PBE+D3(BJ) gives Sn3ZnO4 in No. 107 a formation energy of -1.27 eV atom⁻¹.

Experiment gives Al (Fm-3m) a mean surface energy of 0.98 J/m² (solid-vapor surface). WC predicts that the (10-10) hexagonal close-packed aluminum surface (slab thickness = 9.8 Å) (remark: doubtful: it includes the strain energy of another functional's geometry) has a surface energy per unit area of 0.93 J m⁻².